Calculated properties

formula & case & method & remark & ground-state spin multiplicity \\
\hline
gaseous TaFCl2⁻ & anion of: dichlorofluorotantalum & ωB97M-V//ωB97X-D3(BJ) & - & 2 \\
gaseous CuF & - & ωB97M-V//PBE0-D3(BJ) & - & 1 \\
gaseous Ge(OH) & - & ωB97M-V//PBE0-D3(BJ) & - & 2 \\
gaseous SiF2(NMe2)⁺ & cation of: (dimethylamido)difluorosilicon & ωB97M-V//ωB97X-D3(BJ) & - & 1 \\
gaseous AlMe(OH)⁻ & anion of: hydroxo(methyl)aluminium & ωB97M-V//ωB97X-D3(BJ) & - & 1 \\
gaseous Mo(CO)2⁻ & anion of: dicarbonylmolybdenum & ωB97M-V//ωB97X-D3(BJ) & - & 2 \\
gaseous RuH(PF3)3⁻ & anion of: hydridotris(trifluorophosphine)ruthenium & ωB97M-V//ωB97X-D3(BJ) & - & 1 \\
gaseous Rh(OH)3⁺ & cation of: trihydroxorhodium & ωB97M-V//ωB97X-D3(BJ) & - & 2 \\
gaseous AsOF & name: fluorooxoarsenic & ωB97M-V//ωB97X-D3(BJ) & - & 1 \\
gaseous RhF5 & - & ωB97M-V//PBE0-D3(BJ) & - & 3 \\
gaseous SnOCl⁺ & rearranged, cation of: chlorooxotin & ωB97M-V//ωB97X-D3(BJ) & - & 1 \\
gaseous RuI & name: ruthenium monoiodide & ωB97M-V//ωB97X-D3(BJ) & - & 4 \\
gaseous Rh(SiH3)(CO)3 & name: tricarbonyl(silyl)rhodium & ωB97M-V//ωB97X-D3(BJ) & - & 1 \\
gaseous MnBr3⁻ & anion of: manganese tribromide & ωB97M-V//ωB97X-D3(BJ) & - & 6 \\
gaseous Nb(OH)3 & name: trihydroxoniobium & ωB97M-V//ωB97X-D3(BJ) & a ground state's spin is unsure & 1 \\
gaseous RhCp(CO)(thf) & thf: tetrahydrofuran & ωB97M-V//PBE0-D3(BJ) & - & 1 \\